DFT results

We ran DFT-HSE06 on orthorhombic SrCuO2 (100) (Cmcm, no. 63) (8.9 Å thick) and found that its workfunction is 2.8 eV.
We ran DFT-HSE06 on cubic MoCoGa (110) (F-43m, no. 216) (5.9 Å thick) and found that its workfunction is 4.4 eV.